{"compound": "Al₂O₃-Ta₂O₅ glass (molar ratio 72:28)", "method": "r2SCAN+rVV10", "remark": "a learned potential made the glass; this method failed its lab check; its conductivities tend to be low", "Allen-Feldman thermal conductivity at 600 K [W/(m K)]": 1.14}